| compound | space group | case | theory | work function [eV] |
|---|---|---|---|---|
| TcTeSe(100) | F4̄3m | - | r2SCAN+rVV10 | 4.78 |
| W₄Ti₃C₇(011̄2) | R3̄m | - | DFT-r2SCAN | 4.23 |
| Cu₂SrKSb₂(101̄3) | P3̄m1 | - | r2SCAN+rVV10 | 3.64 |
| Be₂BN(0001) | R3̄m | - | DFT-r2SCAN | 5.34 |
| Mo3Ir | Pm-3n | (111) surface | DFT-PBEsol | 4.37 |
| Nb₃ScBa₄O₁₂(100) | Im3̄m | - | DFT-r2SCAN | 1.62 |
| CuAsSe(010) | Pnma | - | DFT-r2SCAN | 5.19 |
| Ta2W3Si10 | C2/m | (11-2) surface | DFT-r2SCAN | 4.77 |